Computed values

We ran r2SCAN+rVV10 on C11H9N5S [P-1] and found that its d_NN(H–N) is 1.02 Å, its d_NN(C–H) is 1.08 Å, its d_NN(C–N) is 1.16 Å, its NN N–N separation is 1.36 Å, its NN C–C separation is 1.38 Å and its d_NN(C–S) is 1.66 Å.